Computed values

r²SCAN with the coupling to phonons gives BaNb4O6 (space group P4/mmm) an electronic specific heat coefficient γ calculated with r2SCAN of 6.65 mJ/(mol K²).

DFT (r2SCAN) predicts that rhombohedral Th2Fe7 (space group R-3m) has a mass density of 9.86 g cm⁻³, an energy above the lowest-energy combination of other phases of 35 meV atom⁻¹, an E_coh of 4.91 eV/atom and a N(EF) of 0.76 per eV per atom.